Simulation summary

Q: What does rev-vdW-DF2//r²SCAN+rVV10 give for the reaction MoOF4 → MoOF3* + F* on bare Co(0001) surface (0.84 nm² cell) (remark: not checked against measurements)?
A: The E(adsorbed products) − E(separated reactants), with the surface annealed is -1.52 eV.

Task: estimate the r²SCAN+rVV10//rev-vdW-DF2 result for the step HI* + O* → OH* + I* on the (110) facet of Mo (remark: not checked against measurements).
Answer: ΔE_rxn (species adsorbed separately) -1.49 eV